HAlO₂ (space group Pa3̄), +1.6% uniaxial deformation along [001] / r2SCAN / electron effective mass 0.38 electron masses
In3GaSe3S (space group P3m1), at 2 GPa / PBE+D3(BJ) / electron effective mass 0.08 electron masses
MgCu2O4 (space group I41/a) / GLLB-SC / electron effective mass 1.84 electron masses
ordered BiSbSe₁.₅Te₁.₅ (space group R3m), ε_biax = -3% in the (0001) plane, all other strains zero / PBE+D3(BJ) (remark: doubtful: the gap is so narrow that the bands may be inverted) / electron effective mass 0.12 electron masses
GeSiN₂O (space group Cc), under biaxial strain of -3% in the (010) plane / PBEsol / electron effective mass 0.43 electron masses
Mg2SiO4 (space group P-3m1), +2% uniaxial strain along [0001] / LDA / electron effective mass 0.41 electron masses
ordered Cd₀.₅Zn₀.₅Br₂, sheet / PBEsol+D3(BJ) (remark: doubtful) / electron effective mass 0.46 electron masses
ordered K₀.₂₅Li₀.₇₅H₂N (space group I4̄), same cell size and shape as AgLi₃H₈N₄ / PBEsol / electron effective mass 0.53 electron masses
AlB₇N₈ (space group Fmm2), 2 GPa / r2SCAN+D3(BJ) / electron effective mass 0.84 electron masses
Ge₂N₂O (space group Imm2), +1.5% uniaxial deformation along [010] / GLLB-SC / electron effective mass 0.34 electron masses
In2ScAlN4 (space group Cm) / PBE / electron effective mass 0.18 electron masses
GaS (space group R3̄m), under biaxial strain of +1.2% in the (0001) plane / PBE+D3(BJ) / electron effective mass 0.18 electron masses
ordered Zn₀.₇₅Hg₀.₂₅Se (space group Pm) / PBEsol / electron effective mass 0.05 electron masses
BaSrTi2O6 (space group Amm2) / LDA / electron effective mass 0.60 electron masses
ZrGe₄SiN₈ (space group R3m) / PBEsol / electron effective mass 0.23 electron masses
AlGa3O6 (space group R3), -1.5% biaxial strain in the (0001) plane / r2SCAN+D3(BJ) / electron effective mass 0.29 electron masses